Simulation summary

Within PBEsol, neutral interstitial Li in tetragonal Cs3 H5 Mn1 (I4/mcm, no. 140) (36 atoms/cell) is found to have a net spin moment of the cell of 19 μB and a largest spin moment on one atom of 3.365 μB. Within r2SCAN+rVV10, Mg substituting for Li in LiHFeAsO5 (P-1) (1 in 4) (remark: not the ground state) is found to have a net spin moment of the cell of 19 μB and a largest spin moment on one atom of 4.037 μB. Within TM, Li<sub>5</sub>PbNb<sub>2</sub>O<sub>8</sub> (P2) (dopants close together) (remark: doubtful: the moment doesn't fit the electron count, so bands are partly filled on this k-mesh) is found to have a net spin moment of the cell of 0.667 μB and a largest spin moment on one atom of 0.110 μB. Within r²SCAN, a Cs<sub>i</sub><sup>0</sup> center in CsHgAlF<sub>6</sub> (P312) (simulation box of 27 atoms) is found to have a net spin moment of the cell of 1 μB and a largest spin moment on one atom of 0.336 μB. A Vac<sub>Mo</sub><sup>0</sup> center (next to 6 Te) in WMo<sub>3</sub>S<sub>4</sub>Te<sub>4</sub> (P-6m2) (simulation box of 48 atoms) was studied in LDA, where its net spin moment of the cell equals 0.002 μB and its largest spin moment on one atom equals 0.000 μB. Within r2SCAN+rVV10, a Re<sub>Pb</sub> center in rock-salt lead telluride (dopant: Re, 12.5%) (remark: doubtful: the moment doesn't fit the electron count, so bands are partly filled on this k-mesh) is found to have a net spin moment of the cell of 0.856 μB and a largest spin moment on one atom of 0.688 μB. A Eu<sub>La</sub> center in La<sub>2</sub>YLuO<sub>6</sub> (P2<sub>1</sub>/c) (site fraction 1/8) was studied in r²SCAN, where its net spin moment of the cell equals 6 μB and its largest spin moment on one atom equals 6.052 μB. A S<sub>N</sub> center in Lu<sub>2</sub>C<sub>3</sub>N<sub>6</sub> (R32) (site fraction 1/24) was studied in r²SCAN, where its net spin moment of the cell equals 1 μB and its largest spin moment on one atom equals 0.168 μB. A S<sub>O</sub> center in SrRuOsO<sub>6</sub> (P312) (dopant: S, 16.7%) was studied in PBEsol, where its net spin moment of the cell equals 0.000 μB and its largest spin moment on one atom equals 0.560 μB. Within PBEsol0, a neutral Al vacancy in LiCd2AlSe4 (I-4) (40-atom cell) is found to have a net spin moment of the cell of 1 μB. A Vac<sub>As</sub><sup>0</sup> center (site 3 of 5) in Ga<sub>2</sub>Al<sub>6</sub>As<sub>5</sub>Sb<sub>3</sub> (Cm) (simulation box of 32 atoms) was studied in PBEsol (remark: doubtful), where its net spin moment of the cell equals 0.100 μB and its largest spin moment on one atom equals 0.015 μB. Within TASK, a neutral Pd vacancy in PdSnSe3 (C2/m) (30-atom cell) is found to have a net spin moment of the cell of 2 μB and a largest spin moment on one atom of 0.300 μB.